- glassy Si–O–N (36.2 at.% Si, 46.6 at.% O and 17.2 at.% N): r²SCAN+rVV10 (remark: a learned potential made the glass) density 2.53 g/cm³
- glassy Si–Ca–La–O (23.9 at.% Si, 10.8 at.% Ca, 2.6 at.% La and 62.6 at.% O): r²SCAN+rVV10 (remark: a learned potential made the glass) density 2.949 g/cm³, Young's modulus 72.841 GPa, mean coordination of the cations 4.824, mean bond length 1.996 Å, formation energy -3.168 eV/atom
- amorphous Al45Sr33Hf22 oxide: r²SCAN+rVV10 (remark: a learned potential made the glass) density 5.008 g/cm³, Young's modulus 95.280 GPa, mean coordination of the cations 5.432, mean bond length 2.199 Å, formation energy -3.385 eV/atom
- glassy Sn26.3In5.3Zn3.9O64.5: r²SCAN+rVV10 (remark: a learned potential made the glass) density 6.571 g/cm³, Young's modulus 123.269 GPa, mean coordination of the cations 5.808, mean bond length 2.078 Å, formation energy -1.735 eV/atom
- amorphous Ti70Si30 oxide: r²SCAN+rVV10 (remark: a learned potential made the glass) density 3.312 g/cm³, Young's modulus 92.288 GPa, mean coordination of the cations 4.928, mean bond length 1.844 Å, formation energy -3.156 eV/atom
- glassy GeAsSe (atomic ratio Ge:As:Se = 31:8:61): a learned potential density 4.161 g/cm³, number density 32.680 atoms/nm³, mean coordination 2.706
- glassy Hf–Zr–Mg–La–O (16.8 at.% Hf, 9.7 at.% Zr, 5.7 at.% Mg, 3.6 at.% La and 64.2 at.% O): r²SCAN+rVV10 (remark: a learned potential made the glass) density 7.200 g/cm³, Young's modulus 131.501 GPa, mean coordination of the cations 6.257, mean bond length 2.153 Å, formation energy -3.614 eV/atom
- amorphous Zr50Hf30La20 oxynitride with 15% N: r²SCAN+rVV10 (remark: a learned potential made the glass) density 6.87 g/cm³